Calculated properties

At the r²SCAN+U level, BiCu4Ti2TaO12 (P1) shows a net magnetization of 0.00 μB per atom.